Simulation summary

Task: estimate the GW (G0W0 from r2SCAN) result for the (0001) surface of corundum-type In2O3 [R-3c] (4.9 Å film).
Answer: calculated minimum direct band gap 3.217 eV
When bulk In2O3 (Ia-3) is measured, the band gap is 2.6 eV.

Q: What does r2SCAN+SOC give for the (11-20) facet of Bi1 Ca2 Sb1 [R3m] (t_film = 7.3 Å) (remark: doubtful: the gap is so narrow that the bands may be crossed or inverted)?
A: The calculated minimum direct band gap is 0.284 eV.

Q: What does HISS give for the (001) facet of Ba2 F6 Pb1 [Immm] (t_film = 19.2 Å)?
A: The calculated minimum direct band gap is 6.856 eV.

Task: estimate the DFT-LDA result for a sheet of Ga4TeSeS2 [Pm] (1 layer).
Answer: calculated minimum direct band gap 1.395 eV

Q: What does HSE12 give for the (110) facet of Au1 C2 K1 [P4/mmm] (t_film = 9.0 Å)?
A: The calculated minimum direct band gap is 3.206 eV.

Q: What does HSE06 hybrid DFT give for the (100) facet of Hg3 S1 Te2 [Imm2] (t_film = 6.7 Å)?
A: The calculated minimum direct band gap is 1.476 eV.

Task: estimate the HSE06 hybrid DFT result for a (11-20) slab of Bi1 I1 Sr2 (thickness ≈ 10 Å, indices referred to the ordered cell).
Answer: calculated minimum direct band gap 1.283 eV

Q: What does HSE06 hybrid DFT give for H2 Rb2 Te1 [C2/c]?
A: The calculated minimum direct band gap is 3.931 eV.

Q: What does HSE12s give for a freestanding sheet of Cd1 Cl2 S1 Sn1 [Cmcm] (2 ML)?
A: The calculated minimum direct band gap is 3.506 eV and the directional harmonic mean hole mass ⟨1/m_h*⟩⁻¹ is 3.356 m0.

Q: What does HISS give for Al2 As5 B1 In2 [R3m]?
A: The calculated minimum direct band gap is 0.235 eV.

Task: estimate the r2SCAN meta-GGA result for the (11-20) surface of LaZrSbO6 [P312] (10.8 Å film).
Answer: calculated minimum direct band gap 3.407 eV

Q: What does HISS give for Ag1 C2 Rb1 [P4/mmm]?
A: The calculated minimum direct band gap is 4.196 eV.

Task: estimate the DFT (PBEsol) result for the (100) surface of Ag2ZnSiO4 [I-4] (12.4 Å film).
Answer: calculated minimum direct band gap 0.542 eV

Task: estimate the HSEsol result for the (10-10) surface of MgZn2F6 [P-31m] (4.4 Å film).
Answer: calculated minimum direct band gap 6.772 eV

Q: What does r2SCAN+D3(BJ)-ATM give for ordered Mg0.5Cd0.5Se0.75Te0.25 [R3m]?
A: The calculated minimum direct band gap is 1.066 eV.

Task: estimate the HISS result for the (110) facet of Ga2 Se1 Si1 [I-42d] (t_film = 4.0 Å).
Answer: calculated minimum direct band gap 2.246 eV

Q: What does r2SCAN+SOC give for the (110) facet of Ba1 H4 Mg1 [Cmcm] (t_film = 11.8 Å)?
A: The calculated minimum direct band gap is 2.693 eV.

Task: estimate the vdW-DF-cx result for S3 Sc2 [R-3c].
Answer: calculated minimum direct band gap 1.696 eV
When S3 Sc2 (Fddd) is measured, the band gap is 2.78 eV.

Task: estimate the HSE06 hybrid DFT result for the (110) facet of Cd2 O1 Te1 [I-42d] (t_film = 4.1 Å).
Answer: calculated minimum direct band gap 2.854 eV

Q: What does HISS give for ordered Cd0.2Hg0.6Zn0.2Se [Imm2]?
A: The calculated minimum direct band gap is 0.838 eV and the directional harmonic mean hole mass ⟨1/m_h*⟩⁻¹ is 0.166 m0.

Task: estimate the SG4 result for a freestanding sheet of Au1 Br4 Tl1 [C2/m] (3 ML).
Answer: calculated minimum direct band gap 0.928 eV

Q: What does HISS give for Ge1 S3 Si1 [P2_1/c]?
A: The calculated minimum direct band gap is 3.210 eV.

Q: What does HISS give for As2 In5 N1 P2 [Cm]?
A: The calculated minimum direct band gap is 0.466 eV.

Q: What does DFT-LDA give for a freestanding sheet of H4 I1 P1 [P4/nmm] (layer number N = 1)?
A: The calculated minimum direct band gap is 3.812 eV.